According to r2SCAN+rVV10, HfCl4 adsorbed on β-Si3N4(0001) with 6.0 Si-H and 6.0 NH per nm² (coverage 0.67 per nm², intact) has an adsorption-induced deformation energy of the surface of 0.06 eV, an adsorbate deformation energy of 0.19 eV, an interaction energy of the deformed adsorbate and surface of -0.91 eV, an E<sub>ads</sub>,nl (nonlocal dispersion part of the adsorption energy) of -0.39 eV, a ΔZPE of adsorption of 0.02 eV and a highest normal-mode wavenumber of the adsorbate in the harmonic approximation of 388 cm^-1.
At the r2SCAN+rVV10 level, Cr(CO)6 adsorbed on bare Si(100), with buckled dimers (p(2×2)) (coverage 0.85 per nm², intact) shows an adsorption-induced deformation energy of the surface of 0.47 eV, an adsorbate deformation energy of 2.52 eV, an interaction energy of the deformed adsorbate and surface of -3.70 eV and an E<sub>ads</sub>,nl (nonlocal dispersion part of the adsorption energy) of -0.44 eV.
At the r2SCAN+rVV10 level, the SiCl<sub>2</sub> adsorption complex on OH-covered amorphous SiO<sub>2</sub>, with 4.1 OH groups/nm² (molecularly adsorbed at 0.69 per nm²) (remark: one small patch, and a learned potential made the glass; the surface is metastable, as it has a lower form; at best metastable, as a reacted form is lower in r2SCAN+rVV10) shows an adsorption-induced deformation energy of the surface of 0.51 eV, an adsorbate deformation energy of 0.17 eV, an interaction energy of the deformed adsorbate and surface of -1.72 eV, an E<sub>ads</sub>,nl (nonlocal dispersion part of the adsorption energy) of -0.19 eV, a ΔZPE of adsorption of 0.04 eV and a highest normal-mode wavenumber of the adsorbate in the harmonic approximation of 444 cm^-1.
At the r2SCAN+rVV10 level, atomic N adsorbed on amorphous HfO2 with 6.7 F per nm² (adsorbate density 0.84 nm^-2) (remark: one small patch, and a learned potential made the glass; the surface is metastable, as it has a lower form; a bond of the surface opens) shows an adsorption-induced deformation energy of the surface of 2.08 eV, an interaction energy of the deformed adsorbate and surface of -3.71 eV, an E<sub>ads</sub>,nl (nonlocal dispersion part of the adsorption energy) of -0.08 eV, a ΔZPE of adsorption of 0.11 eV and a highest normal-mode wavenumber of the adsorbate in the harmonic approximation of 1107 cm^-1.
According to r2SCAN+rVV10, tricarbonyl(2,3-dimethylbutadiene)ruthenium adsorbed on hydroxylated α-Al2O3(0001), with 15.3 bridging OH per nm² (molecularly adsorbed at 0.73 per nm²) has an adsorption-induced deformation energy of the surface of 0.03 eV, an adsorbate deformation energy of 0.01 eV, an interaction energy of the deformed adsorbate and surface of -0.80 eV and an E<sub>ads</sub>,nl (nonlocal dispersion part of the adsorption energy) of -0.47 eV.